cubic perovskite sodium niobium oxide, at 2 GPa; PET-OMat-S+D3(BJ) (machine-learned potential); lowest optical phonon at the zone centre (negative if imaginary): -157.9 cm⁻¹